First-principles data

transition-state theory on optB88-vdW//r2SCAN+rVV10 (no better than guessing on published processes) predicts that the initial uptake of HfCl4 with no inhibitor on bare Cu(111) versus amorphous Si3N4 with 4.3 F and 4.3 NH per nm² (precursor pressure at the surface 10 Pa) (remark: r2SCAN+rVV10 missed its lab check on sticking probabilities; first steps on ideal surfaces, not a film's selectivity; one patch of a glass that a learned potential made; the limits are for a further step that takes 1 s or no time; the slab has a lower form; this approach missed its lab check on selectivity) has a lower limit of log10 of the uptake rate on Cu(111) over that on fluorinated Si3N4 (150 °C) of -2.7, a lower limit of log10 of the uptake rate on Cu(111) over that on fluorinated Si3N4 (250 °C) of -4.5, a lower limit of log10 of the uptake rate on Cu(111) over that on fluorinated Si3N4 (350 °C) of -5.7, a upper limit of log10 of the uptake rate on Cu(111) over that on fluorinated Si3N4 (150 °C) of 5.4, a upper limit of log10 of the uptake rate on Cu(111) over that on fluorinated Si3N4 (250 °C) of 5.1 and a upper limit of log10 of the uptake rate on Cu(111) over that on fluorinated Si3N4 (350 °C) of 4.8.